DFT results

crystal	case	theory	remark	energy of the crystal that it was cut from relative to the bulk monoclinic (P21/c) phase [meV per cation]
polar o-phase (Pca21) Hf0.5Zr0.5O2 (100) film with 4 layers of metal ions and vacuum on both sides	polar axis along c, alternating Hf and Zr planes, clean surfaces	PBEsol on r2SCAN+rVV10 geometries	not checked against measurements	55.2
isolated slab with 7 metal-atom layers built from bulk Fm-3m ZrO2 in the (110) orientation	clean surface, symmetry-constrained	r2SCAN on r2SCAN+rVV10 geometries	not checked against measurements	167.6